Calculated properties

Calculations on gaseous InMe2I (name: iododimethylindium) with binary-encounter-Bethe (BEB) theory on Hartree-Fock orbitals with an ωB97M-V threshold (remark: not checked against measurements) yield a total electron-impact ionization cross section at 10 eV of 0.317 Å², a total electron-impact ionization cross section at 12 eV of 1.67 Å², a total electron-impact ionization cross section at 15 eV of 3.72 Å², a total electron-impact ionization cross section at 20 eV of 7.36 Å², a total electron-impact ionization cross section at 30 eV of 11.7 Å² and a total electron-impact ionization cross section at 50 eV of 14.9 Å².
Calculations on gaseous TeCl(NHMe) (name: chloro(methylamido)tellurium) with binary-encounter-Bethe (BEB) theory on Hartree-Fock orbitals with an ωB97M-V threshold (remark: not checked against measurements) yield a total electron-impact ionization cross section at 10 eV of 0.457 Å², a total electron-impact ionization cross section at 12 eV of 1.13 Å², a total electron-impact ionization cross section at 15 eV of 2.79 Å², a total electron-impact ionization cross section at 20 eV of 5.75 Å², a total electron-impact ionization cross section at 30 eV of 9.70 Å² and a total electron-impact ionization cross section at 50 eV of 12.6 Å².
Calculations on gaseous SiF3(dmp) (name: (3-dimethylaminopropyl)trifluorosilane) with binary-encounter-Bethe (BEB) theory on Hartree-Fock orbitals with an ωB97M-V threshold (remark: not checked against measurements) yield a total electron-impact ionization cross section at 10 eV of 0.0107 Å², a total electron-impact ionization cross section at 12 eV of 0.241 Å², a total electron-impact ionization cross section at 15 eV of 0.968 Å², a total electron-impact ionization cross section at 20 eV of 4.05 Å², a total electron-impact ionization cross section at 30 eV of 10.3 Å² and a total electron-impact ionization cross section at 50 eV of 16.4 Å².
With binary-encounter-Bethe (BEB) theory on Hartree-Fock orbitals with an ωB97M-V threshold, we obtain for gaseous TiH2Cl (name: chlorodihydridotitanium) (remark: not checked against measurements; Hartree-Fock's electronic state may differ from DFT's) a total electron-impact ionization cross section at 10 eV of 0.156 Å², a total electron-impact ionization cross section at 12 eV of 0.524 Å², a total electron-impact ionization cross section at 15 eV of 1.69 Å², a total electron-impact ionization cross section at 20 eV of 3.77 Å², a total electron-impact ionization cross section at 30 eV of 6.16 Å² and a total electron-impact ionization cross section at 50 eV of 7.77 Å².